Computed values

compound, system, functional, remark, result
HF-induced splitting of Zr(OH)₂F-OZr(OH)₃ (ZrO₂ model cluster) at its Zr–O bond under aqueous conditions, "3 further explicit waters, etchant at 1 mol/L, a path on which the metal first binds the new group", PBE0-D3(BJ)/SMD//B3LYP-D4, "this method missed its lab check; another path, with a much lower barrier, may be taken instead; the metal has fewer neighbors than in many solids, so may react far more easily than its film; the metal may hold too few waters; ωB97M-V's barriers on metals are below measured ones; forms with a further bridge, which can be much lower, were left out", "Gibbs energy of activation at 25 °C taken as the largest increase from the reactants or any preceding minimum 36.8 kJ/mol; log10 k (Eyring, per bond, k in s⁻¹, 25 °C, 1 M etchant) 6.3"
"Si(NH₂)₂F-NHSiH₃ + HF reaction in water (Si–N bond breaking, silicon nitride cluster model)", "4 further explicit waters, etchant at 1 mol/L, associative path", r2SCAN-D4/SMD//B3LYP-D4, "this method missed its lab check; probably overstates the barrier, as another protonated group would leave first; ωB97M-V's Si-N barriers are far below those from measured etch rates", "Gibbs energy of activation at 25 °C taken as the largest increase from the reactants or any preceding minimum 54.3 kJ/mol; log10 k (Eyring, per bond, k in s⁻¹, 25 °C, 1 M etchant) 3.3"
Si–N bond cleavage by aqueous HF₂⁻ in the silicon nitride cluster model SiF₃-NHSi(OH)₃, "3 further explicit waters, etchant at 1 mol/L, associative path", r2SCAN-D4/SMD//B3LYP-D4, this method missed its lab check; ωB97M-V's Si-N barriers are far below those from measured etch rates, "Gibbs energy of activation at 25 °C taken as the largest increase from the reactants or any preceding minimum 24.2 kJ/mol; log10 k (Eyring, per bond, k in s⁻¹, 25 °C, 1 M etchant) 8.5"
"aqueous InF₂(H₂O)-OIn(OH)₂(H₂O) + HF + H₃O⁺ reaction (In–O cleavage, In₂O₃ cluster model)", "3 further explicit waters, etchant at 1 mol/L, its parts already together, an alternative to the lowest path found, a path on which the metal first binds the new group", ωB97M-V/SMD//B3LYP-D4, "this method missed its lab check; the metal has fewer neighbors than in many solids, so may react far more easily than its film; the metal may hold too few waters; ωB97M-V's barriers on metals are below measured ones; forms with a further bridge, which can be much lower, were left out", Gibbs energy of activation at 25 °C taken as the largest increase from the reactants or any preceding minimum 70.7 kJ/mol
aqueous-phase H₂O₂ oxidation of the Si-Si bond in a Si(GeH₃)₂(OH)-SiH₃ cluster representing SiGe, "3 further explicit waters, etchant at 1 mol/L, multistep oxidation", ωB97M-V/SMD//B3LYP-D4, this method missed its lab check, "Gibbs energy of activation at 25 °C taken as the largest increase from the reactants or any preceding minimum 113.4 kJ/mol; log10 k (Eyring, per bond, k in s⁻¹, 25 °C, 1 M etchant) -7.1; dilute-limit log k at 25 °C (k = second-order Eyring rate constant per bond in M⁻¹ s⁻¹) -7.1"
"Si(OH)-NH + HF₂⁻ reaction (aq, Si–N cleavage, corner site of the Si₄(NH)₆ cage model of silicon nitride, other corners bearing H)", "3 further explicit waters, etchant at 1 mol/L, direct path with no adduct", PBE0-D3(BJ)/SMD//B3LYP-D4, this method missed its lab check; ωB97M-V's Si-N barriers are far below those from measured etch rates, "Gibbs energy of activation at 25 °C taken as the largest increase from the reactants or any preceding minimum 35.8 kJ/mol; log10 k (Eyring, per bond, k in s⁻¹, 25 °C, 1 M etchant) 6.5"
Si–N bond cleavage by aqueous HF₂⁻ in the silicon nitride cluster model Si(NH₂)(OH)₂-N(SiH₃)₂, "3 further explicit waters, etchant at 1 mol/L, an alternative to the lowest path found, associative path", LC-ωPBE-D3(BJ)/SMD//B3LYP-D4, this method missed its lab check; ωB97M-V's Si-N barriers are far below those from measured etch rates, Gibbs energy of activation at 25 °C taken as the largest increase from the reactants or any preceding minimum 64.0 kJ/mol
HF-induced splitting of YF₂(H₂O)-OY(OH)₂(H₂O) (Y₂O₃ model cluster) at its Y–O bond under aqueous conditions, "3 further explicit waters, etchant at 1 mol/L, an alternative to the lowest path found, a path on which the metal first binds the new group", r2SCAN-D4/SMD//B3LYP-D4, "this method missed its lab check; the metal has fewer neighbors than in many solids, so may react far more easily than its film; the metal may hold too few waters; ωB97M-V's barriers on metals are below measured ones; forms with a further bridge, which can be much lower, were left out", Gibbs energy of activation at 25 °C taken as the largest increase from the reactants or any preceding minimum 44.0 kJ/mol
the aqueous cleavage of the Si-O bond of Si(OH)2F-OH by H3PO4, "3 further explicit waters, etchant at 1 mol/L, associative path", ωB97M-V/SMD//B3LYP-D4, this method missed its lab check, "Gibbs energy of activation at 25 °C taken as the largest increase from the reactants or any preceding minimum 41.6 kJ/mol; log10 k (Eyring, per bond, k in s⁻¹, 25 °C, 1 M etchant) 5.5; dilute-limit log k at 25 °C (k = second-order Eyring rate constant per bond in M⁻¹ s⁻¹) 5.5"
aqueous cleavage of the Si-O bond of Si(CH3)2(OSi(CH3)3)-OSi(CH3)3 by acid hydrolysis with H3O⁺, "3 further explicit waters, etchant at 1 mol/L, direct path with no adduct", ωB97M-V/SMD//B3LYP-D4, "this method missed its lab check; the vibrations don't confirm a saddle; probably too high, as the hydronium must stay beside the bond", "Gibbs energy of activation at 25 °C taken as the largest increase from the reactants or any preceding minimum 87.5 kJ/mol; log10 k (Eyring, per bond, k in s⁻¹, 25 °C, 1 M etchant) -2.5; dilute-limit log k at 25 °C (k = second-order Eyring rate constant per bond in M⁻¹ s⁻¹) -2.5"
Ge–Si bond oxidation in GeHF₂-SiH₃ (SiGe cluster model) by aqueous H₂O₂, "3 further explicit waters, etchant at 1 mol/L, an alternative to the lowest path found, multistep oxidation", ωB97M-V/SMD//B3LYP-D4, "this method missed its lab check; rough, as a constrained structure stands in for a saddle; ωB97M-V's barriers for Ge and SiGe are far above those from measured etch rates", Gibbs energy of activation at 25 °C taken as the largest increase from the reactants or any preceding minimum 91.6 kJ/mol
aqueous-phase Si-H cleavage reaction between HF and the SiH(GeH₃)₂-H cluster representing SiGe, "3 further explicit waters, etchant at 1 mol/L, associative path", PBE0-D3(BJ)/SMD//B3LYP-D4, this method missed its lab check, "Gibbs energy of activation at 25 °C taken as the largest increase from the reactants or any preceding minimum 79.8 kJ/mol; log10 k (Eyring, per bond, k in s⁻¹, 25 °C, 1 M etchant) -1.2"
aqueous cleavage of the As-O bond of As(OH)2-OAs(OH)2 (a cluster model of the native oxide of a III-V compound of As) by H3PO4, "3 further explicit waters, etchant at 1 mol/L, direct path with no adduct", LC-ωPBE-D3(BJ)/SMD//B3LYP-D4, this method missed its lab check, "Gibbs energy of activation at 25 °C taken as the largest increase from the reactants or any preceding minimum 65.3 kJ/mol; log10 k (Eyring, per bond, k in s⁻¹, 25 °C, 1 M etchant) 1.3"
"breaking in water of the tin–oxygen bond of Sn(OH)₃-OSn(OH)₃, a cluster mimicking SnO₂, by NH₂OH binding through its own oxygen", "3 further explicit waters, etchant at 1 mol/L, an alternative to the lowest path found, a path on which the metal first binds the new group", LC-ωPBE-D3(BJ)/SMD//B3LYP-D4, "this method missed its lab check; the metal has fewer neighbors than in many solids, so may react far more easily than its film; the metal may hold too few waters; ωB97M-V's barriers on metals are below measured ones; forms with a further bridge, which can be much lower, were left out", Gibbs energy of activation at 25 °C taken as the largest increase from the reactants or any preceding minimum 65.3 kJ/mol
H₃PO₄-assisted hydrolysis of the Si–O bond in the SiO₂ cluster model Si(OSiH₃)(OH)₂-OSiH₃ in aqueous solution, "3 further explicit waters, etchant at 1 mol/L, associative path", r2SCAN-D4/SMD//B3LYP-D4, this method missed its lab check, "Gibbs energy of activation at 25 °C taken as the largest increase from the reactants or any preceding minimum 72.6 kJ/mol; log10 k (Eyring, per bond, k in s⁻¹, 25 °C, 1 M etchant) 0.1"
In–Sb bond oxidation in In(OH)₂(H₂O)-SbH₂ (InSb cluster model) by aqueous H₂O₂, "3 further explicit waters, etchant at 1 mol/L, an alternative to the lowest path found, multistep oxidation", ωB97M-V/SMD//B3LYP-D4, "this method missed its lab check; probably too high, as this functional overestimates saddles with a long O-O bond; the metal has fewer neighbors than in many solids, so may react far more easily than its film; the metal may hold too few waters; ωB97M-V's barriers on metals are below measured ones", Gibbs energy of activation at 25 °C taken as the largest increase from the reactants or any preceding minimum 123.2 kJ/mol